Computed values

[MS2] monoclinic CaSF6 (space group No. 12) (remark: doubtful: it includes the strain energy of another functional's geometry): energy of formation = -2.10 eV per atom
[optB88-vdW] Al2SSe2 (space group Cc): energy of formation = -1.10 eV per atom
[PET-OMat-S+D3(BJ) (machine-learned potential)] monoclinic ZrSn2PtSe8 (space group No. 10): energy of formation = -0.57 eV per atom
[hybrid DFT (HSE06)] orthorhombic Sn2Si2CGe3 (space group No. 35) (remark: doubtful: it includes the strain energy of another functional's geometry): energy of formation = 0.36 eV per atom
[r2SCAN+D3(BJ)] SrCaCu2O4 (space group I4/mmm) (remark: doubtful: it includes the strain energy of another functional's geometry): energy of formation = -2.01 eV per atom
[DFT (r2SCAN)] tetragonal CrRh4RuAl2 (space group No. 123): energy of formation = -0.50 eV per atom
[r2SCAN+rVV10] trigonal ordered Ti0.8Zr0.2S2 (space group No. 164) (remark: doubtful: it includes the strain energy of another functional's geometry): energy of formation = -1.61 eV per atom
[DFT (LDA)] tetragonal Np2Pt2Sn (space group No. 127): energy of formation = -0.22 eV per atom
[SevenNet-0 (machine-learned potential)] hexagonal Zr3NbSb2As2 (space group No. 187): energy of formation = -0.79 eV per atom
[RPA@r2SCAN] rhombohedral WPd4 (space group No. 166): energy of formation = -0.01 eV per atom
[r2SCAN+rVV10] HfTi3MoTe10 (space group P3m1) (remark: doubtful: it includes the strain energy of another functional's geometry): energy of formation = -0.69 eV per atom
[MACE-MPA-0 (machine-learned potential)] rhombohedral ScZn3AlO6 (space group No. 160): energy of formation = -2.39 eV per atom
[DFT (PBEsol)] LiScRhPt (space group F-43m): energy of formation = -0.77 eV per atom
[DFT (r2SCAN)] cubic Os2CoGe (space group No. 216) (remark: doubtful): energy of formation = 0.42 eV per atom
[rev-vdW-DF2] trigonal Ti3MoSe8 (space group No. 164): energy of formation = -0.97 eV per atom
[optB88-vdW] rhombohedral MgTa2Pt4Zn (space group No. 166): energy of formation = -0.58 eV per atom